First-principles data

We ran PET-OMAD-S (machine-learned potential) on Mg$_2$HgCdSe$_4$ [Pmm2] and found that its bulk modulus is 48 GPa.
When In2Ga2AlSb5 [R3m] (+1.5% biaxial strain in the (0001) plane, other dimensions held) is calculated with PBE, the mean distance to the nearest neighbour is 2.759 Å, the shortest distance from Ga to its first shell of neighbours is 2.706 Å and the longest distance from Ga to its first shell of neighbours is 2.776 Å.
We ran r2SCAN+rVV10+SOC on rosiaite-type lead metaantimonate (under biaxial strain of +2.4% in the (10$\bar{1}$0) plane) and found that its hole mass (harmonic mean over directions) is 0.671 m_e, its energy relative to the unstrained cell is 8.576 meV/atom and its mean in-plane stress, positive in tension is 3.860 GPa.
When AlWTi [Fmm2] is calculated with PW91, the density of states within about 0.2 eV of the Fermi level is 0.836 states/eV per atom.
We ran r2SCAN+SOC on cubic perovskite strontium stannate (under an applied pressure of 4 GPa) and found that its mean electron mass is 0.24 electron masses.
We ran r2SCAN on ZnBeSTe [Cm] (under biaxial strain of -1.6% in the (001) plane) and found that its lattice constant a is 12.49 Å, its lattice constant b is 3.840 Å, its lattice constant c is 6.899 Å, its density is 4.760 g/cm³, its mean distance to the nearest neighbour is 2.253 Å and its shortest distance from S to its first shell of neighbours is 2.104 Å.
We ran PBE on ScYN$_2$ [P4/mmm] and found that its volume is 13.2 Å³ per atom.
When ordered LaCl$_{1.5}$I$_{1.5}$ [Amm2] is calculated with MACE-MPA-0+D3(BJ) (machine-learned potential), the energy of formation is -2.27 eV per atom.
When NbTiAlC [P3m1] is calculated with LDA (remark: doubtful: it includes the strain energy of another functional's geometry), the energy of formation is -0.71 eV per atom.
When SnIn$_2$Ag$_3$ [P4/mmm] is calculated with MACE-MPA-0 (machine-learned potential), the shear modulus (Hill average) is 4.83 GPa, the Young's modulus (Hill average) is 14.07 GPa, the elastic constant C11 is 64.62 GPa, the elastic constant C12 is 45.83 GPa, the elastic constant C13 is 50.43 GPa and the elastic constant C33 is 63.87 GPa.
We ran SevenNet-0 (machine-learned potential) on Ni$_3$PtGe$_2$Si$_2$ [Pm] and found that its lowest optical phonon at the zone centre (negative if imaginary) is 43.34 cm⁻¹.
We ran AM05 on InAl2AsSb2 [P3m1] and found that its volume is 29.0 Å³ per atom.